Task: estimate the r2SCAN result for Sr3B2N4 (space group Pm-3m).
Answer: D_calc 3.81 g cm⁻³, formation energy with respect to competing phases 7 meV/atom and cohesive energy 5.38 eV atom⁻¹
Experimentally, Sr3B2N4 (α, cubic, Im-3m) has a density of 3.8 g/cm³ (calculated from X-ray cell).

Task: estimate the r2SCAN result for KSrNb2O6 (space group Fm-3m).
Answer: D_calc 5.24 g cm⁻³, formation energy with respect to competing phases 7 meV/atom, cohesive energy 6.23 eV atom⁻¹ and DOS at EF 0.18 per eV per atom

Q: What does r²SCAN+rVV10 give for Ca3Rh2Bi3 (space group Cmcm)?
A: The D_calc is 7.87 g cm⁻³, the formation energy with respect to competing phases is 40 meV/atom, the cohesive energy is 3.96 eV atom⁻¹ and the DOS at EF is 0.46 per eV per atom.

Q: What does r²SCAN+rVV10 give for YZnPO (space group P4/nmm)?
A: The D_calc is 5.18 g cm⁻³, the formation energy with respect to competing phases is 34 meV/atom and the cohesive energy is 5.19 eV atom⁻¹.

Task: estimate the r2SCAN result for Rh2Sn3 (space group P63/mmc).
Answer: D_calc 9.14 g cm⁻³, formation energy with respect to competing phases 44 meV/atom, cohesive energy 4.53 eV atom⁻¹ and DOS at EF 0.33 per eV per atom

Q: What does r²SCAN+U give for Mn2Sn3O8 (space group C2/m)?
A: The D_calc is 5.83 g cm⁻³ and the formation energy with respect to competing phases is 57 meV/atom.

Q: What does r2SCAN give for Ba3InN (space group P4/mbm)?
A: The D_calc is 5.12 g cm⁻³, the formation energy with respect to competing phases is 84 meV/atom, the cohesive energy is 3.18 eV atom⁻¹ and the DOS at EF is 0.49 per eV per atom.

Q: What does r²SCAN+U give for ZnNiW2O8 (space group P2/c)?
A: The D_calc is 7.91 g cm⁻³ and the formation energy with respect to competing phases is 0 meV/atom.

Task: estimate the r2SCAN result for C15b YMgNi4.
Answer: D_calc 6.90 g cm⁻³, formation energy with respect to competing phases -41 meV/atom, cohesive energy 4.41 eV atom⁻¹ and DOS at EF 0.60 per eV per atom

Q: What does r²SCAN+rVV10 give for Ir3Se8 (space group R-3)?
A: The D_calc is 9.36 g cm⁻³, the formation energy with respect to competing phases is -27 meV/atom, the cohesive energy is 4.40 eV atom⁻¹ and the DOS at EF is 0.38 per eV per atom.

Q: What does r2SCAN give for CaGa2S4 (space group Cccm)?
A: The D_calc is 3.29 g cm⁻³, the formation energy with respect to competing phases is 18 meV/atom and the cohesive energy is 4.10 eV atom⁻¹.

Q: What does r²SCANh give for Bi8Ir7SiO32 (space group P1)?
A: The D_calc is 9.93 g cm⁻³ and the formation energy with respect to competing phases is 83 meV/atom.